Computed values

HSE06 on r2SCAN geometries run on amorphous InGaZnO4 of low density (5.24 g/cm³), Ga atom (neighbours O at 1.84, 1.84 and 1.89 Å; nearest metal Zn at 2.83 Å; 1.85 Å from the defect) with the most spin in its sphere at an O vacancy holding one H (charge 0; as H on metal; the missing O was bonded to 2 In, 1 Ga and 1 Zn; nearest metals Zn at 1.7 Å, Ga at 1.9 Å, In at 2.3 Å, In at 2.6 Å and In at 3.9 Å) (remark: a learned potential made the glass; this form is never the stable one in HSE06) finished: s-projected atomic spin population (PAW sphere) = 0.087 electrons, p-projected spin density integrated over the atomic PAW sphere = 0.095 electrons, d spin density integrated over the atom's PAW sphere = 0.010 electrons
LAK on r2SCAN geometries run on amorphous GaZnO_x (Ga/Zn = 5/1), H atom (neighbours Ga at 1.57 Å (which has 4 O); nearest O at 2.45 and 2.49 Å) at an O vacancy with one H 2.9 Å away (charge 0; as H on metal; the missing O was bonded to 3 Ga; the metals nearest to the vacant site are Ga at 1.7 Å, Ga at 1.8 Å, Ga at 2.2 Å, Ga at 3.4 Å and Ga at 3.4 Å) (remark: a learned potential made the glass; this form is never the stable one in HSE06) finished: s-projected atomic spin population (PAW sphere) = 0.003 electrons
HSE06 on r2SCAN geometries run on amorphous GaZnO_x (Ga/Zn = 2/1), Zn atom (neighbours O at 1.89, 1.93 and 1.96 Å; nearest metal Zn at 2.90 Å; 2.07 Å from the defect) at an O vacancy (charge +1; the missing O was bonded to 2 Ga and 1 Zn; nearest metals Ga at 1.7 Å, Ga at 1.7 Å, Zn at 2.1 Å, Zn at 3.6 Å and Zn at 3.8 Å) (remark: a learned potential made the glass; this form is never the stable one in HSE06) finished: s-projected atomic spin population (PAW sphere) = 0.000 electrons, p-projected spin density integrated over the atomic PAW sphere = 0.008 electrons, d spin density integrated over the atom's PAW sphere = 0.010 electrons
LAK on r2SCAN geometries run on amorphous GaZnO_x (Ga/Zn = 1/1), Zn atom (neighbours O at 1.90, 1.98 and 2.03 Å; H at 1.67 Å; nearest metal Ga at 2.98 Å; 1.67 Å from the defect) at an O vacancy holding one H (charge 0; as H on metal; the missing O was bonded to 1 Ga and 3 Zn; nearest metals Zn at 1.8 Å, Zn at 1.9 Å, Ga at 1.9 Å, Ga at 2.9 Å and Zn at 3.0 Å) (remark: a learned potential made the glass; it may ionize in a larger cell; this form is never the stable one in HSE06) finished: s-projected atomic spin population (PAW sphere) = 0.002 electrons, p-projected spin density integrated over the atomic PAW sphere = 0.007 electrons, d spin density integrated over the atom's PAW sphere = 0.011 electrons
HSE06 on r2SCAN geometries run on amorphous InZnO_x (In/Zn = 2/1), In atom (neighbours O at 2.11, 2.13, 2.14, 2.14 and 2.18 Å; nearest metal Zn at 3.14 Å; 4.79 Å from the defect) at an O vacancy holding one H (charge 0; as H on metal; the missing O was bonded to 2 In and 1 Zn; nearest metals In at 2.1 Å, In at 2.2 Å, Zn at 2.8 Å, In at 3.5 Å and Zn at 3.7 Å) (remark: a learned potential made the glass; it may ionize in a larger cell; this form is never the stable one in HSE06) finished: s-projected atomic spin population (PAW sphere) = 0.003 electrons, p-projected spin density integrated over the atomic PAW sphere = 0.000 electrons, d spin density integrated over the atom's PAW sphere = 0.001 electrons